DFT results

We ran r2SCAN on clinoenstatite-type MgGeO3 and found that its interband spacing to the next-higher band at the electron band edge is 2.24 eV, its minimum splitting between the top two valence bands near the VBM is 0.42 eV, its hole effective mass in the lightest direction is 0.95 mₑ, its hole effective mass in the heaviest direction is 7.74 mₑ, its absolute VBM offset between spin channels is 0.00 eV and its energy separation to the next band at the valence band maximum is 0.58 eV.
When KNaSiF6 in Pnma is calculated with r2SCAN+rVV10, the interband spacing to the next-higher band at the electron band edge is 2.10 eV, the minimum splitting between the top two valence bands near the VBM is 0.00 eV, the hole effective mass in the lightest direction is 3.36 mₑ, the absolute VBM offset between spin channels is 0.00 eV and the energy separation to the next band at the valence band maximum is 0.03 eV.
We ran r2SCAN+rVV10 on Mg2GaPN4 in Pmn21 and found that its interband spacing to the next-higher band at the electron band edge is 1.54 eV, its minimum splitting between the top two valence bands near the VBM is 0.41 eV, its hole effective mass in the lightest direction is 0.71 mₑ, its hole effective mass in the heaviest direction is 11.7 mₑ, its absolute VBM offset between spin channels is 0.00 eV and its energy separation to the next band at the valence band maximum is 0.55 eV.
We ran r2SCAN+rVV10 on Ca2Al2O5 in Ima2 and found that its interband spacing to the next-higher band at the electron band edge is 1.83 eV, its minimum splitting between the top two valence bands near the VBM is 0.40 eV, its hole effective mass in the lightest direction is 0.67 mₑ, its absolute VBM offset between spin channels is 0.00 eV and its energy separation to the next band at the valence band maximum is 0.53 eV.
When Zn2TaN3 in Cmc21 is calculated with r2SCAN+rVV10, the interband spacing to the next-higher band at the electron band edge is 0.98 eV, the minimum splitting between the top two valence bands near the VBM is 0.17 eV, the hole effective mass in the lightest direction is 1.07 mₑ, the hole effective mass in the heaviest direction is 3.68 mₑ, the absolute VBM offset between spin channels is 0.00 eV and the energy separation to the next band at the valence band maximum is 0.63 eV.
We ran r2SCAN+rVV10 on Sr3Al2O6 in R-3m and found that its interband spacing to the next-higher band at the electron band edge is 1.52 eV, its minimum splitting between the top two valence bands near the VBM is 0.09 eV, its hole effective mass in the lightest direction is 1.39 mₑ, its absolute VBM offset between spin channels is 0.00 eV and its energy separation to the next band at the valence band maximum is 0.19 eV.
When Dy3NTe3 in P21/c is calculated with r2SCAN+rVV10, the interband spacing to the next-higher band at the electron band edge is 0.31 eV, the minimum splitting between the top two valence bands near the VBM is 0.21 eV, the hole effective mass in the lightest direction is 0.23 mₑ, the hole effective mass in the heaviest direction is 1.07 mₑ, the absolute VBM offset between spin channels is 0.00 eV and the energy separation to the next band at the valence band maximum is 0.27 eV.
We ran r2SCAN on wurtz-stannite Cu2ZnSiS4 and found that its interband spacing to the next-higher band at the electron band edge is 0.48 eV, its minimum splitting between the top two valence bands near the VBM is 0.11 eV, its hole effective mass in the lightest direction is 0.56 mₑ, its hole effective mass in the heaviest direction is 3.02 mₑ, its absolute VBM offset between spin channels is 0.00 eV and its energy separation to the next band at the valence band maximum is 0.16 eV.
We ran r2SCAN+rVV10 on Sr2CaZr3O9 in P4/mmm and found that its interband spacing to the next-higher band at the electron band edge is 0.00 eV, its minimum splitting between the top two valence bands near the VBM is 0.00 eV, its hole effective mass in the lightest direction is 1.92 mₑ, its hole effective mass in the heaviest direction is 2.18 mₑ, its absolute VBM offset between spin channels is 0.00 eV and its energy separation to the next band at the valence band maximum is 0.00 eV.
When Nd4O4S3 in Amm2 is calculated with r2SCAN+rVV10, the interband spacing to the next-higher band at the electron band edge is 1.17 eV, the minimum splitting between the top two valence bands near the VBM is 0.31 eV, the hole effective mass in the lightest direction is 0.58 mₑ, the hole effective mass in the heaviest direction is 3.01 mₑ, the absolute VBM offset between spin channels is 0.00 eV and the energy separation to the next band at the valence band maximum is 0.44 eV.
We ran r2SCAN on chalcopyrite CuAlSe2 in I-42d and found that its interband spacing to the next-higher band at the electron band edge is 0.59 eV, its minimum splitting between the top two valence bands near the VBM is 0.09 eV, its hole effective mass in the lightest direction is 0.73 mₑ, its hole effective mass in the heaviest direction is 1.20 mₑ, its absolute VBM offset between spin channels is 0.00 eV and its energy separation to the next band at the valence band maximum is 0.15 eV.
When NaScHfO4 in Pmc21 is calculated with r2SCAN+rVV10, the interband spacing to the next-higher band at the electron band edge is 0.09 eV, the minimum splitting between the top two valence bands near the VBM is 0.00 eV, the hole effective mass in the lightest direction is 0.91 mₑ, the hole effective mass in the heaviest direction is 6.09 mₑ, the absolute VBM offset between spin channels is 0.00 eV and the energy separation to the next band at the valence band maximum is 0.12 eV.
We ran r2SCAN on Ag2GeO3 in P212121 and found that its interband spacing to the next-higher band at the electron band edge is 2.18 eV, its minimum splitting between the top two valence bands near the VBM is 0.02 eV, its hole effective mass in the lightest direction is 1.26 mₑ, its hole effective mass in the heaviest direction is 3.16 mₑ, its absolute VBM offset between spin channels is 0.00 eV and its energy separation to the next band at the valence band maximum is 0.22 eV.
When ZnAl2S4 in I-4 is calculated with r2SCAN, the interband spacing to the next-higher band at the electron band edge is 0.10 eV, the minimum splitting between the top two valence bands near the VBM is 0.00 eV, the hole effective mass in the lightest direction is 1.88 mₑ, the hole effective mass in the heaviest direction is 2.11 mₑ, the absolute VBM offset between spin channels is 0.00 eV and the energy separation to the next band at the valence band maximum is 0.31 eV.
When ZnAl2O4 spinel in Fd-3m is calculated with r2SCAN+rVV10, the interband spacing to the next-higher band at the electron band edge is 3.48 eV, the minimum splitting between the top two valence bands near the VBM is 0.00 eV, the hole effective mass in the lightest direction is 1.81 mₑ, the hole effective mass in the heaviest direction is 1.81 mₑ, the absolute VBM offset between spin channels is 0.00 eV and the energy separation to the next band at the valence band maximum is 0.00 eV.
When Al2GeSe in I-42d is calculated with r2SCAN, the interband spacing to the next-higher band at the electron band edge is 0.06 eV, the minimum splitting between the top two valence bands near the VBM is 0.01 eV, the hole effective mass in the lightest direction is 0.49 mₑ, the hole effective mass in the heaviest direction is 0.76 mₑ, the absolute VBM offset between spin channels is 0.00 eV and the energy separation to the next band at the valence band maximum is 0.43 eV.
We ran r2SCAN on Au7PS6 in P213 and found that its interband spacing to the next-higher band at the electron band edge is 0.20 eV, its minimum splitting between the top two valence bands near the VBM is 0.00 eV, its hole effective mass in the lightest direction is 6.55 mₑ, its hole effective mass in the heaviest direction is 6.55 mₑ, its absolute VBM offset between spin channels is 0.00 eV and its energy separation to the next band at the valence band maximum is 0.03 eV.
We ran r2SCAN+rVV10 on Ba3SiO5 in I4/mcm and found that its interband spacing to the next-higher band at the electron band edge is 0.77 eV, its minimum splitting between the top two valence bands near the VBM is 0.00 eV, its hole effective mass in the lightest direction is 0.90 mₑ, its absolute VBM offset between spin channels is 0.00 eV and its energy separation to the next band at the valence band maximum is 0.00 eV.
When Ga4GeS4 in Pa-3 is calculated with r2SCAN, the interband spacing to the next-higher band at the electron band edge is 0.31 eV, the minimum splitting between the top two valence bands near the VBM is 0.00 eV, the hole effective mass in the lightest direction is 1.03 mₑ, the hole effective mass in the heaviest direction is 1.03 mₑ, the absolute VBM offset between spin channels is 0.00 eV and the energy separation to the next band at the valence band maximum is 0.00 eV.
When Cu4Mo5O17 in P-1 is calculated with r2SCAN, the interband spacing to the next-higher band at the electron band edge is 0.13 eV, the minimum splitting between the top two valence bands near the VBM is 0.01 eV, the hole effective mass in the lightest direction is 4.50 mₑ, the hole effective mass in the heaviest direction is 27.63 mₑ, the absolute VBM offset between spin channels is 0.00 eV and the energy separation to the next band at the valence band maximum is 0.13 eV.
When ordered In0.5Ga0.5AlO3 in C2/c is calculated with r2SCAN, the interband spacing to the next-higher band at the electron band edge is 2.81 eV, the minimum splitting between the top two valence bands near the VBM is 0.39 eV, the hole effective mass in the lightest direction is 1.05 mₑ, the hole effective mass in the heaviest direction is 19.49 mₑ, the absolute VBM offset between spin channels is 0.00 eV and the energy separation to the next band at the valence band maximum is 0.63 eV.
We ran r2SCAN+rVV10 on Sc4O4Se3 in Amm2 and found that its interband spacing to the next-higher band at the electron band edge is 1.06 eV, its minimum splitting between the top two valence bands near the VBM is 0.46 eV, its hole effective mass in the lightest direction is 0.27 mₑ, its hole effective mass in the heaviest direction is 1.65 mₑ, its absolute VBM offset between spin channels is 0.00 eV and its energy separation to the next band at the valence band maximum is 0.57 eV.
When Bi3WO7 in C2 is calculated with r2SCAN+rVV10, the interband spacing to the next-higher band at the electron band edge is 0.19 eV, the minimum splitting between the top two valence bands near the VBM is 0.09 eV, the hole effective mass in the lightest direction is 0.85 mₑ, the hole effective mass in the heaviest direction is 6.87 mₑ, the absolute VBM offset between spin channels is 0.00 eV and the energy separation to the next band at the valence band maximum is 0.14 eV.
We ran r2SCAN+rVV10 on rock-salt CaO and found that its interband spacing to the next-higher band at the electron band edge is 4.76 eV, its minimum splitting between the top two valence bands near the VBM is 0.00 eV, its hole effective mass in the lightest direction is 1.39 mₑ, its hole effective mass in the heaviest direction is 1.39 mₑ, its absolute VBM offset between spin channels is 0.00 eV and its energy separation to the next band at the valence band maximum is 0.00 eV.
When ordered KMg0.5Zn0.5F3 in Fm-3m is calculated with r2SCAN+rVV10, the interband spacing to the next-higher band at the electron band edge is 3.57 eV, the minimum splitting between the top two valence bands near the VBM is 0.00 eV, the hole effective mass in the lightest direction is 9.10 mₑ, the hole effective mass in the heaviest direction is 9.10 mₑ, the absolute VBM offset between spin channels is 0.00 eV and the energy separation to the next band at the valence band maximum is 0.00 eV.
We ran r2SCAN on NaTbSe2 in I41/amd and found that its interband spacing to the next-higher band at the electron band edge is 1.15 eV, its minimum splitting between the top two valence bands near the VBM is 0.00 eV, its hole effective mass in the lightest direction is 0.48 mₑ, its hole effective mass in the heaviest direction is 1.05 mₑ, its absolute VBM offset between spin channels is 0.00 eV and its energy separation to the next band at the valence band maximum is 0.06 eV.
When LiGaS2 in Pna21 is calculated with r2SCAN+rVV10, the interband spacing to the next-higher band at the electron band edge is 0.48 eV, the minimum splitting between the top two valence bands near the VBM is 0.02 eV, the hole effective mass in the lightest direction is 0.60 mₑ, the hole effective mass in the heaviest direction is 2.16 mₑ, the absolute VBM offset between spin channels is 0.00 eV and the energy separation to the next band at the valence band maximum is 0.08 eV.
When Cs2Zn3SnP4 in Cm is calculated with r2SCAN+rVV10, the interband spacing to the next-higher band at the electron band edge is 1.00 eV, the minimum splitting between the top two valence bands near the VBM is 0.03 eV, the hole effective mass in the lightest direction is 0.20 mₑ, the hole effective mass in the heaviest direction is 4.26 mₑ, the absolute VBM offset between spin channels is 0.00 eV and the energy separation to the next band at the valence band maximum is 0.10 eV.
We ran r2SCAN on CaPb3Se4 in Cmmm and found that its interband spacing to the next-higher band at the electron band edge is 0.29 eV, its minimum splitting between the top two valence bands near the VBM is 1.28 eV, its hole effective mass in the lightest direction is 0.13 mₑ, its hole effective mass in the heaviest direction is 0.20 mₑ, its absolute VBM offset between spin channels is 0.00 eV and its energy separation to the next band at the valence band maximum is 1.45 eV.
When KSbS2 in C2/c is calculated with r2SCAN, the interband spacing to the next-higher band at the electron band edge is 0.11 eV, the minimum splitting between the top two valence bands near the VBM is 0.55 eV, the hole effective mass in the lightest direction is 0.71 mₑ, the hole effective mass in the heaviest direction is 2.03 mₑ, the absolute VBM offset between spin channels is 0.00 eV and the energy separation to the next band at the valence band maximum is 0.62 eV.
We ran r2SCAN+rVV10 on IrTaO4 in I41md and found that its interband spacing to the next-higher band at the electron band edge is 0.44 eV, its minimum splitting between the top two valence bands near the VBM is 0.66 eV, its hole effective mass in the lightest direction is 1.14 mₑ, its hole effective mass in the heaviest direction is 1.39 mₑ, its absolute VBM offset between spin channels is 0.00 eV and its energy separation to the next band at the valence band maximum is 1.02 eV.
When In2S3 in I41/amd is calculated with r2SCAN, the interband spacing to the next-higher band at the electron band edge is 0.61 eV, the minimum splitting between the top two valence bands near the VBM is 0.00 eV, the hole effective mass in the lightest direction is 1.06 mₑ, the absolute VBM offset between spin channels is 0.00 eV and the energy separation to the next band at the valence band maximum is 0.17 eV.